Computed values

Ti2MnNiGe2 (Pmn2_1) by r2SCAN+rVV10 → largest atomic magnetic moment 3.03 μB, Js 0.00 T, magnitude of the spin polarisation of the Fermi-level density of states 0.00 %, energy change from FM to the most stable non-FM ordering -33 meV per magnetic atom